DFT results

HSE06 predicts that the (101) surface of Hf5Ru4Co in P4/mmm (9.4 Å film) (remark: doubtful: it includes the strain energy of another functional's geometry) has a surface energy of 2.76 J/m². MACE-MPA-0 (machine-learned potential) predicts that the (110) face of CdZn<sub>2</sub>O<sub>3</sub> in I4/mmm (9.0 Å slab) has a surface energy of 0.38 J/m². r²SCAN predicts that the (10-10) face of La<sub>3</sub>CrAl<sub>3</sub>Ge<sub>2</sub> in P-62m (6.2 Å slab) has a surface energy of 1.10 J/m². r²SCAN predicts that the (101) surface of Fe5PtPd4 in P4/mmm (10.6 Å film) has a surface energy of 1.96 J/m². PET-OMat-S (machine-learned potential) predicts that the (010) face of GaAlTe<sub>3</sub> in Cc (6.3 Å slab) has a surface energy of 0.26 J/m². HSE12 predicts that the (100) face of SrBe<sub>2</sub>N<sub>2</sub> in I4/mcm (5.6 Å slab) (remark: doubtful: it includes the strain energy of another functional's geometry) has a surface energy of 2.12 J/m². r²SCAN gives the (101) face of Ti<sub>4</sub>NbGa<sub>3</sub> in I4/mcm (9.0 Å slab) (remark: doubtful) a surface energy of 1.97 J/m². LDA predicts that the (110) face of Cs<sub>4</sub>TlCl<sub>5</sub> in I4 (7.6 Å slab) (remark: doubtful: it includes the strain energy of another functional's geometry) has a surface energy of 0.21 J/m². HSE06 predicts that the (11-20) surface of Co2NiCu3 in P3m1 (6.2 Å film) (remark: doubtful: it includes the strain energy of another functional's geometry) has a surface energy of 1.52 J/m². HSE06 gives the (101) face of U<sub>2</sub>N<sub>2</sub>Te in I4/mmm (7.3 Å slab) (remark: doubtful: it includes the strain energy of another functional's geometry) a surface energy of 0.92 J/m². AM05 gives the (010) surface of Cd5Se3Te2 in R3m (6.6 Å film) (remark: doubtful: it includes the strain energy of another functional's geometry) a surface energy of 0.31 J/m². PET-OMAD-S (machine-learned potential) gives the (10-10) face of Y<sub>3</sub>CuAl<sub>3</sub>Si<sub>2</sub> in P-62m (17.8 Å slab) a surface energy of 1.28 J/m². PBEsol predicts that the (11-20) surface of MgHgZn2Te4 in P3m1 (4.4 Å film) has a surface energy of 0.22 J/m². HISS predicts that the (110) face of FeCoPt<sub>4</sub>Ni<sub>4</sub> in P4mm (7.5 Å slab) (remark: doubtful: it includes the strain energy of another functional's geometry) has a surface energy of 1.72 J/m². rMS-RPBEl gives the (010) face of HfTa<sub>2</sub>MoC<sub>4</sub> in C2/m (7.9 Å slab) (remark: doubtful: it includes the strain energy of another functional's geometry) a surface energy of 3.11 J/m². LDA gives the (100) surface of InGaAl2O6 in C2/c (8.0 Å film) (remark: doubtful: it includes the strain energy of another functional's geometry) a surface energy of 0.62 J/m². HSE12s gives the (010) face of BaMg<sub>5</sub>Pt<sub>2</sub> in Immm (4.1 Å slab) (remark: doubtful: it includes the strain energy of another functional's geometry) a surface energy of 0.76 J/m². SevenNet-l3i5 (machine-learned potential) gives the (001) face of RhPSe in P2<sub>1</sub>3 (11.6 Å slab) a surface energy of 0.67 J/m². rev-vdW-DF2 predicts that the (010) face of La<sub>3</sub>Al<sub>4</sub>Ge<sub>2</sub> in C2/m (6.5 Å slab) (remark: doubtful: it includes the strain energy of another functional's geometry) has a surface energy of 1.25 J/m². HSE12s predicts that the (10-10) surface of Hf2CuZn6 in P-3m1 (9.2 Å film) (remark: doubtful: it includes the strain energy of another functional's geometry) has a surface energy of 1.41 J/m². PET-OMat-S (machine-learned potential) predicts that the (110) face of HfCu<sub>2</sub> in I4/mmm (11.5 Å slab) has a surface energy of 1.50 J/m². TM gives the (110) face of Cs<sub>2</sub>NbBr<sub>2</sub>I<sub>4</sub> in C2/m (13.6 Å slab) (remark: doubtful: it includes the strain energy of another functional's geometry) a surface energy of 0.13 J/m². HSE06 predicts that the (100) surface of MgNiIn in Pnma (17.0 Å film) (remark: doubtful: it includes the strain energy of another functional's geometry) has a surface energy of 1.12 J/m². r²SCAN gives the (100) face of NbPt in Pmma (4.6 Å slab) a surface energy of 2.18 J/m². SG4 predicts that the (001) face of WRh<sub>2</sub> in I4<sub>1</sub>/amd (17.2 Å slab) (remark: doubtful: it includes the strain energy of another functional's geometry) has a surface energy of 3.55 J/m². HSE06 gives the (100) face of BaCuSi in P4/nmm (4.2 Å slab) (remark: doubtful: it includes the strain energy of another functional's geometry) a surface energy of 0.71 J/m². HSE06 predicts that the (101) surface of MnFe2F8 in I-42m (8.7 Å film) (remark: not the ground state) has a surface energy of 0.44 J/m². PBEsol predicts that the (110) surface of ScZr2Bi in Cmcm (8.3 Å film) has a surface energy of 1.70 J/m². r2SCAN+D3(BJ) gives the (110) face of Sr<sub>2</sub>Cu in I4/mmm (8.0 Å slab) a surface energy of 0.57 J/m². PBEsol gives the (0001) face of C40 niobium disilicide in P6<sub>2</sub>22 (13.1 Å slab) a surface energy of 2.52 J/m². HISS gives the (100) face of GaAl<sub>2</sub>AsSb<sub>2</sub> in I-4m2 (10.6 Å slab) (remark: doubtful: it includes the strain energy of another functional's geometry) a surface energy of 0.69 J/m². r²SCAN gives the (101) surface of Sc2RuZn2 in I4/mmm (12.6 Å film) a surface energy of 1.88 J/m².